First-principles data

Formula & Space group & System & Theory & Density of states within about 0.4 eV of the Fermi level [states/eV per atom] & Largest spin moment on one atom [μB] & Largest orbital moment on one atom, in size [μB] \\
\hline
FePb4 & P4/mcc, #124 & at the lattice parameters of FeSn4 & PBEsol+SOC & 0.666 & 1.287 & 0.169 \\